Within r2SCAN + Boltzmann transport with a constant relaxation time, AgSr (Pnma) (crystal structure from r²SCAN, cell edges b, c, a in order of increasing length) (remark: this method missed its lab check on Hall coefficients for a constant mean free path) is found to have an ordinary Hall coefficient for B ∥ a and ω_cτ ≪ 1 at 295 K (R_H < 0 for electrons) of 3.62 ×10⁻¹⁰ m³/C, an ordinary low-field Hall coefficient R_H for B ∥ b at 295 K (negative for electrons) of -1.92 ×10⁻¹⁰ m³/C, a normal Hall coefficient at 295 K in a weak magnetic field parallel to c (negative for n-type conduction) of 1.61 ×10⁻¹⁰ m³/C and a 295 K ordinary Hall coeff. (low field, avg. over directions, − for electrons, + for holes) of 1.10 ×10⁻¹⁰ m³/C. Within HSE06 + Boltzmann transport with a constant relaxation time, Ga2Nb3 (P4/mbm) (r2SCAN-relaxed structure) (remark: the same calculation in r2SCAN missed its lab check on Hall coefficients for a constant mean free path; so anisotropic that a polycrystal's value can lie far from the mean) is found to have an ordinary Hall coefficient for B ∥ a and ω_cτ ≪ 1 at 295 K (R_H < 0 for electrons) of 3.97 ×10⁻¹⁰ m³/C, a normal Hall coefficient at 295 K in a weak magnetic field parallel to c (negative for n-type conduction) of -0.697 ×10⁻¹⁰ m³/C and a 295 K ordinary Hall coeff. (low field, avg. over directions, − for electrons, + for holes) of 2.41 ×10⁻¹⁰ m³/C.